1. ordered Si0.5Ge0.5 in P-6m2, no. 187, (0001) in-plane biaxial strain of -0.5%: DFT-LDA volume per atom 20.7 Å^3/atom
2. IrAgNiCo in Pmm2, no. 25: r²SCAN volume per atom 13.7 Å^3/atom
3. N3SO2F in Cc, no. 9, under 1 GPa: r²SCAN+D3(BJ) volume per atom 13.0 Å^3/atom
4. LiSrP in P4/nmm: DFT-LDA volume per atom 20.6 Å^3/atom